First-principles data

PBEsol on r²SCAN geometries predicts that the model's 11 Pt atoms bonded to nine Pt and one O in the electrode in a stack of amorphous ZrO2 MIM capacitor with Pt(111) electrodes (remark: atoms' shifts narrowly missed their lab check; one small model of the interface) has a mean initial-state Pt 4f binding-energy shift (relative to the mean line inside the electrode) of 0.02 eV, a lowest initial-state Pt 4f binding-energy shift (relative to the mean line inside the electrode) of -0.12 eV and a highest initial-state Pt 4f binding-energy shift (relative to the mean line inside the electrode) of 0.21 eV.